Relaxed structures from a DFT study of Al on Hf's site in a stack of amorphous HfO2 and amorphous SiO2 between TiN(001) electrodes with 1.7 more O per nm²

They can include metastable forms and reference structures, such as a clean host or a free molecule. Learned potentials proposed many of the starting structures, and made any amorphous part.

A periodic cell (AlHf34N65O122Si24Ti65), relaxed in r2SCAN:
311
Lattice="10.79 0 0 0 10.79 0 -0.2897 2.055 31.5144" pbc="T T T"
N 5.538 4.482 0.029
N 0.566 7.784 0.021
N 8.858 9.469 0.044
N 2.246 10.285 0.037
N 6.385 0.352 0.051
N 3.932 2.008 0.051
N 8.057 2.797 0.113
Ti 3.484 4.079 0.15
N 9.703 5.335 0.081
Ti 1.002 5.759 0.147
N 7.189 6.94 0.082
N 4.686 8.612 0.075
Ti 4.311 10.688 0.087
Ti 5.963 2.394 0.171
Ti 5.118 6.555 0.155
Ti 2.647 8.206 0.153
N 8.476 0.753 2.108
Ti 10.546 1.167 2.079
N 1.813 1.584 2.082
Ti 3.862 1.98 2.136
N 5.98 2.407 2.135
Ti 8.111 2.816 2.128
N 10.129 3.243 2.094
Ti 1.375 3.607 2.136
N 3.477 4.071 2.128
N 7.633 4.891 2.114
Ti 9.669 5.315 2.131
N 0.977 5.733 2.119
Ti 3.055 6.145 2.136
N 5.144 6.565 2.135
Ti 7.248 6.987 2.134
N 9.285 7.398 2.104
Ti 0.516 7.833 2.145
N 2.634 8.231 2.123
N 6.81 9.052 2.102
Ti 8.875 9.476 2.121
N 0.151 9.893 2.078
Ti 2.204 10.342 2.128
N 4.314 10.714 2.12
Ti 6.419 0.331 2.155
Ti 5.597 4.494 2.169
Ti 4.749 8.652 2.162
N 10.539 1.179 4.239
Ti 5.979 2.409 4.232
N 1.396 3.664 4.239
Ti 3.467 4.084 4.231
N 9.7 5.325 4.242
Ti 0.99 5.753 4.22
Ti 5.133 6.573 4.235
N 0.571 7.826 4.239
Ti 2.645 8.231 4.237
Ti 6.818 9.064 4.242
N 8.881 9.475 4.239
Ti 0.156 9.897 4.24
N 2.23 10.315 4.24
Ti 4.313 10.727 4.236
N 6.397 0.338 4.253
Ti 8.47 0.763 4.304
Ti 1.817 1.593 4.285
N 3.887 2.006 4.254
N 8.052 2.828 4.256
Ti 10.115 3.244 4.285
N 5.559 4.493 4.25
Ti 7.641 4.9 4.285
N 3.06 6.162 4.263
N 7.222 6.982 4.257
Ti 9.289 7.397 4.286
N 4.734 8.646 4.254
N 5.97 2.418 6.348
N 3.465 4.1 6.337
Ti 5.55 4.511 6.33
Ti 9.703 5.335 6.342
N 5.145 6.579 6.346
Ti 0.576 7.843 6.341
Ti 4.748 8.645 6.341
Ti 2.229 10.32 6.35
Ti 6.41 11.111 6.348
N 8.469 0.757 6.392
Ti 10.54 1.165 6.379
N 1.81 1.608 6.376
Ti 3.888 2.036 6.402
Ti 8.037 2.835 6.394
N 10.109 3.251 6.404
Ti 1.373 3.688 6.351
N 7.629 4.908 6.381
N 0.983 5.764 6.364
Ti 3.075 6.17 6.41
Ti 7.209 6.988 6.4
N 9.296 7.404 6.398
N 2.658 8.25 6.367
N 6.819 9.061 6.412
Ti 8.891 9.474 6.354
N 0.168 9.902 6.4
N 4.318 10.73 6.365
Ti 1.765 1.626 8.428
Ti 5.956 2.423 8.427
Ti 3.442 4.14 8.398
N 5.528 4.507 8.374
N 9.708 5.32 8.425
Ti 5.158 6.594 8.42
N 4.764 8.68 8.425
N 8.916 9.471 8.443
Ti 4.346 10.673 8.371
Ti 8.467 0.707 8.469
N 3.868 2.021 8.508
Ti 10.122 3.297 8.465
N 1.359 3.724 8.454
Ti 7.625 4.86 8.461
Ti 0.928 5.799 8.455
Ti 9.342 7.416 8.489
N 0.584 7.852 8.456
Ti 2.659 8.31 8.477
Ti 0.206 9.867 8.521
N 2.266 10.346 8.457
N 6.38 11.121 8.466
N 10.549 1.174 8.553
N 8.034 2.815 8.603
N 3.068 6.205 8.574
N 7.226 6.975 8.562
Ti 6.819 9.121 8.582
O 5.869 2.528 10.43
O 8.537 0.727 10.505
O 3.158 4.159 10.535
O 7.583 4.82 10.5
O 5.182 6.55 10.532
O 9.221 7.185 10.534
O 2.826 8.267 10.51
O 1.692 2.04 10.617
O 0.993 5.94 10.57
O 7.11 8.952 10.612
O 0.506 10.05 10.593
Hf 3.853 2.189 10.656
O 10.088 3.083 10.698
Hf 3.239 6.289 10.75
Hf 7.178 6.826 10.766
Hf 7.793 2.8 10.934
Hf 10.648 1.077 11.199
O 3.931 10.953 11.242
Hf 1.048 4.048 11.386
Hf 2.234 9.851 11.721
Hf 10.471 7.07 12.032
Hf 7.846 10.179 12.067
O 6.746 1.143 12.497
O 4.096 2.38 12.617
O 10.343 5.095 12.552
O 2.528 5.547 12.602
O 1.348 8.178 12.605
O 9.348 1.065 12.747
O 9.351 8.801 12.717
O 1.223 11.416 12.727
O 7.911 3.477 12.857
O 7.139 6.656 12.876
O 6.054 9.548 13.007
O 4.994 4.645 13.28
Hf 4.782 11.313 13.272
O 1.298 3.437 13.393
O 4.211 7.537 13.554
O 3.102 10.191 13.77
Hf 3.347 3.778 13.94
Hf 6.8 4.825 13.871
Hf 2.382 7.126 13.947
Hf 7.982 1.722 14.091
Hf 6.028 7.897 14.139
O 10.468 6.939 14.227
O 8.205 10.344 14.415
Hf -0.106 4.66 14.498
Al 1.832 11.434 14.465
Hf 9.766 8.897 14.72
O 3.527 1.742 14.776
O 9.656 2.904 15.029
O 0.261 10.489 15.018
O 5.934 11.492 14.993
O 1.79 5.466 15.089
O 6.691 3.147 15.17
O 5.987 6.143 15.29
O 8.448 5.126 15.495
O 7.968 8.083 15.547
O 1.912 8.329 15.546
O 5.396 8.979 15.831
O 4.112 3.973 15.863
O 1.374 1.737 16.078
O 8.194 1.373 16.197
Hf 4.963 2.033 16.285
Hf 7.121 10.203 16.257
Hf 10.264 11.794 16.451
O 3.51 6.821 16.566
Hf 3.559 9.021 16.596
Hf 8.21 3.407 16.718
O -0.102 5.242 16.717
O 10.352 7.842 16.728
Hf 1.388 6.694 16.82
O 3.41 10.957 16.845
Hf 5.019 5.494 16.873
Hf 8.638 6.625 16.892
O 9.155 10.066 17.013
O 6.23 3.743 17.539
O 6.132 11.486 17.57
O 9.926 2.658 17.655
O 6.759 6.585 17.769
Hf 2.208 1.445 17.968
O 0.533 10.963 18.072
O 4.083 2.411 18.166
O 1.595 8.437 18.206
O 6.954 9.193 18.16
O 8.689 4.826 18.264
Hf 10.333 9.136 18.389
Hf 0.036 4.203 18.543
O 1.568 5.709 18.63
O 4.128 8.878 18.617
O 4.478 6.093 18.77
O 1.528 3.036 18.968
O 9.164 7.348 18.985
Hf 5.771 7.765 19.085
O 7.571 1.962 19.275
Hf 5.853 2.913 19.323
Hf 7.051 10.84 19.351
Hf 2.494 9.014 19.897
O 9.029 10.178 19.936
O 2.708 11.171 19.852
Hf 2.944 5.545 20.086
Hf 8.417 5.811 20.101
O 5.325 11.845 20.149
O 0.458 9.136 20.421
O 10.159 4.661 20.522
O 7.046 4.197 20.562
O 4.589 4.332 20.621
O 6.316 6.551 20.646
O 6.308 9.245 20.639
O 3.076 7.377 20.757
Si 3.905 11.569 20.873
Si 10.013 9.886 21.213
Si 5.881 5.1 21.276
O 1.734 4.935 21.549
O 4.103 10.102 21.609
O 3.702 2 21.909
Si 0.281 4.401 21.93
O -0.17 11.172 21.935
O 8.441 6.137 22.022
Si 5.667 9.699 22.047
O 0.31 2.83 22.274
O 9.283 8.962 22.323
O 6.488 11.022 22.522
O 5.741 5.107 22.867
Si 0.414 12.213 23.017
O 10.387 5.077 23.233
O 5.622 8.646 23.252
O 1.949 11.828 23.389
Si 3.349 1.815 23.514
O 6.524 2.704 23.465
Si 8.942 5.775 23.501
O 0.642 8.383 23.651
Si 9.811 8.537 23.814
Si 6.199 11.956 23.841
Si 6.408 4.217 24.064
O 3.173 9.128 24.052
O 4.597 11.767 24.13
O 7.888 4.827 24.305
O 9.136 7.164 24.302
O 3.209 3.142 24.422
O 10.43 12.078 24.424
Si 4.605 8.506 24.503
O 4.346 6.949 24.837
Si 1.751 8.814 24.758
O 9.525 9.684 24.909
O 7.081 11.452 25.053
O 5.423 4.188 25.352
O 1.221 10.139 25.495
Si 10.537 10.828 25.479
Si 3.867 3.86 25.748
O 1.969 7.598 25.808
O 5.119 9.164 25.889
O 2.992 5.178 26.078
Si 3.31 6.733 26.09
Si 7.14 11.583 26.679
O 7.832 2.222 26.968
O 10.24 11.325 26.951
O 3.765 3.062 27.132
O 7.862 10.22 27.162
O 5.602 11.704 27.184
O 4.019 7.336 27.429
Si 4.915 8.706 27.462
O 8.21 4.834 27.591
O 8.676 7.522 27.616
O 1.68 12.444 27.633
O 10.159 3.01 27.785
Si 8.565 3.284 27.969
Si 0.1 12.37 28.019
Si 7.91 8.899 28.126
O 6.323 8.48 28.174
O 4.159 9.875 28.315
Si 2.82 2.543 28.361
Si 8.538 6.145 28.533
Si 4.986 11.272 28.621
O 3.908 12.386 29.208
O 2.105 3.543 29.384
O 9.806 5.676 29.444
O 8.094 2.951 29.472
O 8.675 9.323 29.478
O -0.102 11.846 29.506
O 7.347 6.533 29.566
O 6.232 11.09 29.588
Ti 8.149 2.831 31.295
Ti 1.622 3.635 31.257
Ti 9.898 5.329 31.276
Ti 8.955 9.413 31.289
Ti 7.296 6.906 31.373
Ti 6.508 11.127 31.45
Ti -0.134 11.909 31.354
N 10.275 3.252 31.511
N 1.138 5.706 31.503
N 2.771 8.201 31.502

A periodic cell (AlHf34N65O122Si24Ti65), relaxed in r2SCAN:
311
Lattice="10.79 0 0 0 10.79 0 -0.2897 2.055 31.5144" pbc="T T T"
N 6.37 0.297 0.041
N 3.919 1.949 0.045
N 5.522 4.422 0.015
N 0.553 7.727 0.004
N 8.848 9.415 0.031
N 2.234 10.228 0.03
N 8.042 2.744 0.101
Ti 3.471 4.02 0.136
N 9.687 5.278 0.07
Ti 0.989 5.697 0.131
Ti 5.103 6.497 0.137
N 7.173 6.883 0.065
Ti 2.632 8.147 0.136
N 4.672 8.554 0.054
Ti 4.298 10.632 0.071
Ti 5.948 2.335 0.16
Ti 6.401 0.269 2.14
N 8.46 0.693 2.093
Ti 10.532 1.105 2.071
N 1.797 1.522 2.072
Ti 3.846 1.915 2.126
N 5.963 2.345 2.123
Ti 8.093 2.755 2.115
N 10.113 3.182 2.08
Ti 1.358 3.545 2.122
N 3.462 4.008 2.115
N 7.616 4.831 2.1
Ti 9.652 5.252 2.116
N 0.962 5.671 2.102
Ti 3.039 6.082 2.12
N 5.128 6.503 2.116
Ti 7.231 6.926 2.117
N 9.269 7.337 2.085
Ti 0.503 7.775 2.13
N 2.619 8.169 2.107
Ti 4.729 8.593 2.145
N 6.795 8.991 2.086
Ti 8.859 9.417 2.105
N 0.137 9.832 2.063
Ti 2.19 10.279 2.111
N 4.297 10.652 2.111
Ti 5.58 4.431 2.154
N 10.521 1.113 4.223
N 3.868 1.938 4.247
Ti 5.957 2.342 4.218
N 8.032 2.764 4.241
N 1.378 3.595 4.224
Ti 3.45 4.013 4.218
N 5.541 4.426 4.236
N 9.682 5.257 4.225
Ti 0.974 5.683 4.201
N 3.043 6.092 4.24
Ti 5.115 6.505 4.216
N 7.204 6.915 4.239
N 0.553 7.758 4.217
Ti 2.626 8.165 4.221
N 4.717 8.579 4.236
Ti 6.8 9 4.22
N 8.861 9.41 4.215
Ti 0.138 9.832 4.234
N 2.212 10.248 4.238
Ti 4.294 10.66 4.234
N 6.378 11.062 4.237
Ti 8.447 0.699 4.285
Ti 1.802 1.523 4.279
Ti 10.096 3.177 4.27
Ti 7.621 4.833 4.266
Ti 9.272 7.33 4.262
N 5.947 2.347 6.342
Ti 1.35 3.607 6.336
N 3.446 4.023 6.322
Ti 5.537 4.436 6.315
Ti 9.677 5.262 6.321
N 0.963 5.686 6.342
N 5.128 6.505 6.323
Ti 0.553 7.762 6.309
N 2.639 8.174 6.338
Ti 4.736 8.573 6.321
Ti 8.865 9.403 6.323
Ti 6.382 11.044 6.333
N 8.444 0.691 6.373
Ti 10.519 1.099 6.357
N 1.789 1.531 6.371
Ti 3.865 1.959 6.397
Ti 8.014 2.77 6.375
N 10.085 3.181 6.385
N 7.608 4.838 6.369
Ti 3.061 6.094 6.379
Ti 7.19 6.915 6.38
N 9.275 7.331 6.372
N 6.798 8.992 6.389
N 0.144 9.829 6.362
Ti 2.211 10.245 6.365
N 4.295 10.655 6.355
Ti 8.426 0.652 8.449
Ti 1.736 1.562 8.431
Ti 5.93 2.357 8.429
Ti 10.089 3.224 8.444
N 1.334 3.642 8.438
Ti 3.423 4.042 8.376
N 5.51 4.431 8.362
N 9.687 5.25 8.41
Ti 0.914 5.717 8.432
Ti 5.15 6.518 8.393
N 0.562 7.764 8.411
Ti 2.643 8.196 8.43
N 4.753 8.6 8.392
N 8.877 9.399 8.402
Ti 4.344 10.595 8.354
N 10.515 1.108 8.515
N 3.846 1.938 8.527
Ti 7.601 4.785 8.463
N 3.056 6.102 8.509
N 7.211 6.91 8.543
Ti 9.322 7.33 8.464
Ti 0.13 9.778 8.456
N 6.356 11.051 8.454
N 8.007 2.748 8.594
Ti 6.818 9.054 8.569
N 2.253 10.255 8.598
O 5.837 2.468 10.44
O 2.86 8.093 10.41
O 0.218 9.88 10.431
O 3.105 4.051 10.542
O 7.564 4.763 10.493
O 5.182 6.477 10.508
O 9.21 7.155 10.515
O 8.474 11.459 10.484
O 1.661 1.929 10.571
O 1.012 5.861 10.554
O 7.093 8.913 10.615
Hf 3.832 2.106 10.699
O 10.057 3.026 10.676
Hf 3.245 6.145 10.695
Hf 7.171 6.785 10.747
Hf 7.771 2.726 10.974
Hf 10.619 0.968 11.172
Hf 2.11 9.817 11.219
O 3.913 10.887 11.33
Hf 0.957 3.982 11.354
Hf 10.471 7.147 12.014
Hf 7.831 10.174 12.063
O 1.409 8.219 12.428
O 6.762 1.167 12.516
O 10.352 5.147 12.545
O 1.196 11.048 12.46
O 2.734 5.625 12.632
O 9.34 1.139 12.702
O 3.989 2.32 12.685
O 9.362 8.851 12.748
O 7.942 3.497 12.858
O 7.131 6.698 12.851
O 6.061 9.575 13.032
O 1.322 3.498 13.341
O 5.066 4.574 13.261
Hf 4.765 11.298 13.342
Hf 6.851 4.877 13.842
Hf 2.323 7.187 13.876
Hf 3.356 3.857 13.956
Hf 8.018 1.765 14.111
O 4.171 7.763 14.075
O 10.589 7.035 14.167
Hf 6.154 7.957 14.224
O 3.333 10.261 14.371
O 8.301 10.442 14.448
Hf -0.071 4.723 14.495
Hf 9.907 9.03 14.766
O 3.597 1.898 14.987
O 6.014 11.626 14.999
O 9.709 2.97 15.054
O 1.822 5.503 15.052
O 0.436 10.673 15.14
O 6.777 3.253 15.195
Al 2.194 11.44 15.25
O 6.071 6.18 15.284
O 8.542 5.227 15.456
O 8.051 8.138 15.47
O 1.785 8.322 15.486
O 4.177 4.146 15.858
O 5.607 9.084 15.878
Hf 3.625 9.038 16.176
O 8.237 1.486 16.259
O 1.402 1.993 16.315
Hf 5.158 2.267 16.292
Hf 7.199 10.332 16.305
Hf 10.309 1.122 16.527
O 3.507 6.947 16.607
Hf 8.3 3.54 16.717
O -0.056 5.288 16.73
O 10.339 7.898 16.704
Hf 1.401 6.758 16.822
O 2.949 10.8 16.842
Hf 5.035 5.636 16.886
Hf 8.646 6.726 16.88
O 9.237 10.121 16.938
O 6.269 3.839 17.548
O 6.144 11.609 17.595
O 9.928 2.77 17.727
O 6.759 6.738 17.742
Hf 2.234 1.575 18.141
O 4.11 2.458 18.13
O 1.476 8.405 18.238
O 7.033 9.321 18.191
O 0.495 11.077 18.177
O 8.704 4.953 18.268
Hf 10.335 9.211 18.415
O 4.138 8.972 18.485
Hf 0.065 4.299 18.597
O 1.636 5.728 18.627
O 4.514 6.167 18.785
O 9.172 7.45 18.995
Hf 5.749 7.901 19.065
O 1.498 3.101 19.155
O 7.592 2.054 19.345
Hf 5.887 3.001 19.346
Hf 7.068 10.936 19.407
Hf 2.532 9.104 19.75
O 2.75 11.246 19.914
O 9.034 10.276 19.954
Hf 2.974 5.657 20.11
Hf 8.422 5.928 20.117
O 5.337 11.948 20.18
O 0.492 9.27 20.422
O 7.061 4.301 20.56
O 4.602 4.418 20.633
O 10.166 4.774 20.552
O 6.315 6.652 20.637
O 6.303 9.328 20.645
O 3.131 7.519 20.698
Si 3.942 11.644 20.941
Si 10.046 9.995 21.215
Si 5.894 5.202 21.278
O 1.739 5.099 21.58
O 4.145 10.199 21.683
O 3.735 2.095 21.948
Si 0.303 4.515 21.956
O 8.425 6.225 22.042
O -0.197 11.3 21.954
Si 5.695 9.763 22.076
O 0.386 2.946 22.308
O 9.319 9.039 22.303
O 6.533 11.084 22.534
O 5.755 5.17 22.87
Si 0.445 1.522 23.028
O 10.379 5.165 23.256
O 5.657 8.692 23.266
O 1.973 11.872 23.377
Si 3.367 1.867 23.541
O 6.561 2.765 23.496
Si 8.935 5.863 23.518
O 0.66 8.435 23.648
Si 9.832 8.614 23.796
Si 6.229 12.014 23.853
Si 6.415 4.284 24.075
O 3.2 9.173 24.063
O 4.627 11.829 24.149
O 7.885 4.916 24.329
O 9.133 7.259 24.306
O 10.483 12.18 24.449
O 3.199 3.178 24.462
Si 4.626 8.536 24.504
O 4.345 6.979 24.83
Si 1.769 8.865 24.752
O 9.547 9.777 24.873
O 7.101 11.467 25.054
O 5.42 4.243 25.357
O 1.245 10.196 25.485
Si -0.222 10.896 25.464
Si 3.871 3.903 25.77
O 1.975 7.646 25.805
O 5.147 9.176 25.896
O 2.984 5.214 26.09
Si 3.307 6.768 26.083
Si 7.157 11.576 26.678
O 10.248 11.346 26.947
O 7.861 2.208 26.966
O 3.782 3.104 27.157
O 7.868 10.205 27.157
O 5.619 11.716 27.185
O 4.02 7.352 27.426
Si 4.924 8.713 27.462
O 8.206 4.812 27.582
O 8.668 7.5 27.609
O 1.698 12.45 27.625
O 10.176 3.016 27.813
Si 8.576 3.27 27.971
Si 0.118 12.374 28.02
Si 7.911 8.883 28.119
O 6.323 8.475 28.186
O 4.161 9.884 28.305
Si 2.83 2.549 28.363
Si 8.53 6.123 28.521
Si 4.995 11.273 28.614
O 3.92 12.388 29.209
O 2.092 3.526 29.391
O 9.795 5.644 29.435
O 8.087 2.922 29.467
O 8.68 9.293 29.472
O -0.086 11.816 29.495
O 7.334 6.497 29.554
O 6.237 11.068 29.58
Ti 8.137 2.778 31.286
Ti 1.603 3.585 31.26
Ti 9.881 5.275 31.261
Ti 8.947 9.359 31.284
Ti -0.146 11.857 31.338
Ti 7.279 6.852 31.36
Ti 6.495 11.07 31.439
N 10.26 3.196 31.501
N 1.122 5.649 31.494
N 2.756 8.141 31.486

A periodic cell (AlHf34N65O122Si24Ti65), relaxed in r2SCAN:
311
Lattice="10.79 0 0 0 10.79 0 -0.2897 2.055 31.5144" pbc="T T T"
N 10.573 1.166 0.004
N 1.432 3.619 -0.001
N 5.543 4.448 0.036
N 0.573 7.754 0.021
N 8.868 9.44 0.048
N 2.25 10.254 0.05
N 6.391 0.322 0.059
N 3.937 1.975 0.065
N 8.064 2.767 0.122
N 9.709 5.304 0.086
N 7.194 6.909 0.086
N 4.692 8.581 0.079
Ti 4.319 10.657 0.091
Ti 5.968 2.361 0.18
Ti 3.493 4.046 0.158
Ti 1.01 5.726 0.151
Ti 5.124 6.522 0.158
Ti 2.654 8.173 0.157
N 8.482 0.72 2.115
Ti 10.556 1.131 2.089
N 1.819 1.549 2.098
Ti 3.867 1.94 2.148
N 5.985 2.373 2.144
Ti 8.117 2.782 2.135
N 10.136 3.209 2.101
Ti 1.381 3.572 2.142
N 3.483 4.035 2.137
N 7.639 4.858 2.119
Ti 9.676 5.281 2.134
N 0.984 5.699 2.121
Ti 3.06 6.111 2.143
N 5.15 6.532 2.136
Ti 7.256 6.956 2.139
N 9.292 7.365 2.105
Ti 0.525 7.806 2.149
N 2.641 8.198 2.13
N 6.817 9.02 2.106
Ti 8.883 9.445 2.122
N 0.159 9.86 2.086
Ti 2.212 10.308 2.129
N 4.318 10.68 2.134
Ti 6.422 0.297 2.16
Ti 5.603 4.458 2.175
Ti 4.75 8.623 2.167
N 10.546 1.144 4.247
Ti 5.98 2.372 4.239
N 1.403 3.625 4.247
Ti 3.474 4.043 4.242
N 9.707 5.289 4.244
Ti 0.999 5.714 4.221
Ti 5.139 6.535 4.239
N 0.578 7.789 4.239
Ti 2.651 8.197 4.246
Ti 6.825 9.033 4.242
N 8.885 9.441 4.235
N 6.402 0.303 4.261
Ti 8.472 0.729 4.309
Ti 1.827 1.552 4.309
N 3.892 1.968 4.273
N 8.057 2.794 4.261
Ti 10.123 3.206 4.293
N 5.565 4.457 4.256
Ti 7.646 4.864 4.285
N 3.068 6.122 4.262
N 7.228 6.947 4.256
Ti 9.297 7.364 4.282
N 4.742 8.611 4.259
Ti 0.163 9.865 4.263
N 2.237 10.279 4.268
Ti 4.316 10.69 4.26
N 3.472 4.054 6.349
Ti 5.561 4.467 6.335
Ti 9.707 5.299 6.34
N 5.154 6.539 6.346
Ti 0.58 7.797 6.333
Ti 4.761 8.612 6.346
Ti 8.893 9.438 6.347
N 8.47 0.726 6.395
Ti 10.549 1.135 6.383
N 1.817 1.562 6.401
Ti 3.891 1.985 6.427
N 5.972 2.38 6.364
Ti 8.039 2.805 6.397
N 10.113 3.216 6.403
Ti 1.379 3.642 6.362
N 7.634 4.874 6.382
N 0.992 5.72 6.363
Ti 3.087 6.129 6.399
Ti 7.218 6.951 6.388
N 9.303 7.367 6.394
N 2.667 8.205 6.358
N 6.825 9.028 6.409
N 0.171 9.863 6.392
Ti 2.24 10.274 6.409
N 4.321 10.687 6.388
Ti 6.402 11.079 6.361
Ti 5.942 2.395 8.447
Ti 3.449 4.082 8.404
N 5.538 4.466 8.38
N 9.716 5.291 8.428
Ti 5.181 6.552 8.417
N 0.59 7.805 8.434
Ti 2.676 8.205 8.436
N 4.785 8.631 8.415
N 8.907 9.44 8.427
Ti 4.376 10.625 8.406
Ti 8.451 0.688 8.464
N 10.546 1.147 8.547
Ti 1.77 1.604 8.465
Ti 10.124 3.266 8.457
N 1.363 3.677 8.471
Ti 7.626 4.838 8.465
Ti 0.944 5.758 8.462
Ti 9.35 7.368 8.493
Ti 0.152 9.817 8.479
N 6.386 11.089 8.484
N 3.87 1.973 8.571
N 8.03 2.793 8.601
N 3.09 6.133 8.555
N 7.241 6.95 8.555
Ti 6.852 9.088 8.591
N 2.277 10.273 8.674
O 2.918 8.122 10.429
O 8.54 0.741 10.509
O 5.856 2.512 10.479
O 7.592 4.822 10.485
O 1.041 5.946 10.53
O 5.22 6.5 10.51
O 9.242 7.217 10.541
O 0.234 9.957 10.507
O 1.702 1.917 10.598
O 3.135 4.083 10.581
O 7.138 8.958 10.61
O 10.08 3.072 10.671
Hf 3.863 2.157 10.75
Hf 3.291 6.174 10.775
Hf 7.21 6.839 10.786
Hf 7.803 2.808 10.92
Hf 2.173 9.822 11.114
Hf 10.643 1.057 11.167
O 3.975 10.866 11.21
Hf 0.95 4.101 11.378
Hf 10.499 7.232 12.069
Hf 7.908 10.205 12.076
O 1.46 8.26 12.449
O 6.797 1.148 12.547
O 10.343 5.23 12.525
O 2.534 5.582 12.608
O 1.371 11.108 12.569
O 9.453 1.117 12.747
O 3.98 2.164 12.777
O 7.994 3.517 12.802
O 7.135 6.68 12.848
O 9.395 8.921 12.778
O 6.139 9.511 12.978
O 4.927 4.509 13.168
Hf 4.896 11.132 13.21
O 1.191 3.457 13.299
O 4.239 7.623 13.556
Hf 6.721 4.801 13.766
Hf 3.205 3.784 13.943
Hf 2.404 7.209 13.9
Hf 8.083 1.82 14.102
O 10.498 7.097 14.198
Hf 6.09 7.892 14.209
O 3.341 10.266 14.333
Al 1.868 11.347 14.253
O 8.18 10.475 14.416
Hf 10.608 4.773 14.504
Hf 9.793 9.082 14.831
O 2.816 1.958 14.969
O 1.757 5.503 15.02
O 5.69 11.632 15.031
O 9.73 2.958 15.101
O 6.799 3.243 15.063
O 0.341 10.876 15.113
O 5.93 6.107 15.186
O 8.462 5.233 15.402
O 1.753 8.457 15.434
O 7.959 8.178 15.462
O 4.1 3.947 15.813
O 5.407 9.077 15.808
O 8.149 1.472 16.193
Hf 4.47 1.902 16.348
Hf 3.468 9.254 16.325
Hf 7.052 10.371 16.279
O 3.461 7.001 16.364
Hf 10.247 1.27 16.607
O -0.153 5.355 16.634
Hf 8.049 3.541 16.696
O 10.278 7.942 16.675
Hf 4.923 5.548 16.813
Hf 1.335 6.8 16.75
Hf 8.598 6.705 16.856
O 9.188 10.182 16.905
O 3.171 11.171 17.006
O 1.032 2.672 17.053
O 6.187 3.879 17.561
O 6.634 6.712 17.6
O 6.001 11.608 17.587
O 9.512 2.704 17.899
O 1.459 8.481 18.146
O 6.931 9.301 18.11
O 8.656 4.997 18.162
O 0.475 11.1 18.172
O 3.961 2.564 18.255
Hf 0.102 4.106 18.343
Hf 2.1 1.665 18.426
Hf 10.257 9.221 18.382
O 1.553 5.727 18.469
O 4.045 8.974 18.483
O 4.369 6.125 18.657
O 9.093 7.452 18.935
Hf 5.658 7.813 18.977
Hf 5.805 2.951 19.305
O 7.475 1.958 19.412
Hf 6.948 10.871 19.397
O 1.62 3.326 19.491
Hf 2.447 8.992 19.797
O 8.964 10.233 19.934
Hf 2.808 5.401 20.007
Hf 8.459 5.844 20.053
O 2.605 11.188 20.069
O 5.211 11.865 20.15
O 10.163 4.711 20.44
O 0.404 9.191 20.383
O 7.026 4.284 20.488
O 4.564 4.363 20.548
O 6.228 6.617 20.538
O 2.984 7.334 20.581
O 6.242 9.26 20.624
Si 3.878 11.566 21.003
Si 5.843 5.174 21.192
Si 9.98 9.947 21.193
O 1.685 5.121 21.623
O 4.103 10.107 21.712
Si 0.255 4.459 21.874
O 10.583 11.241 21.912
O 3.739 2.041 21.998
O 8.362 6.214 21.974
Si 5.666 9.687 22.07
O 0.359 2.89 22.258
O 9.277 9.015 22.313
O 6.475 11.026 22.538
O 5.69 5.127 22.788
Si 0.414 12.265 22.991
O 10.284 5.08 23.168
O 5.647 8.629 23.276
Si 8.873 5.825 23.444
O 1.939 11.829 23.374
O 6.496 2.725 23.457
Si 3.33 1.82 23.579
O 0.639 8.402 23.649
Si 9.808 8.569 23.794
Si 6.185 11.977 23.848
Si 6.349 4.256 24.003
O 3.185 9.128 24.074
O 4.593 11.788 24.196
O 7.812 4.896 24.262
O 9.111 7.201 24.264
O 10.44 12.12 24.409
O 3.137 3.128 24.501
Si 4.615 8.498 24.516
Si 1.749 8.829 24.755
O 4.337 6.946 24.862
O 9.53 9.716 24.895
O 7.087 11.474 25.052
O 5.373 4.224 25.304
O 1.228 10.166 25.482
Si 10.548 10.861 25.451
Si 3.843 3.883 25.771
O 1.956 7.62 25.821
O 5.134 9.157 25.904
O 2.963 5.193 26.119
Si 3.289 6.748 26.107
Si 7.149 11.58 26.675
O 10.253 11.345 26.934
O 7.851 2.21 26.984
O 3.795 3.098 27.172
O 7.865 10.213 27.164
O 5.615 11.708 27.197
O 4.005 7.347 27.448
Si 4.917 8.704 27.471
O 8.215 4.82 27.601
O 8.676 7.511 27.625
O 1.703 12.453 27.638
O 10.176 3.013 27.811
Si 8.579 3.273 27.977
Si 0.119 12.369 28.011
Si 7.909 8.892 28.125
O 6.324 8.473 28.19
O 4.167 9.878 28.327
Si 2.84 2.548 28.374
Si 8.541 6.133 28.535
Si 4.997 11.27 28.627
O 3.923 12.384 29.227
O 2.108 3.531 29.406
O 8.105 2.936 29.483
O 9.809 5.661 29.45
O 8.677 9.307 29.482
O -0.082 11.827 29.498
O 7.351 6.511 29.575
O 6.241 11.077 29.598
Ti 8.157 2.802 31.298
Ti 1.624 3.608 31.264
Ti 9.903 5.301 31.274
Ti 8.962 9.383 31.289
Ti -0.125 11.879 31.34
Ti 7.299 6.877 31.377
N 2.778 8.167 31.509
Ti 6.512 11.096 31.452
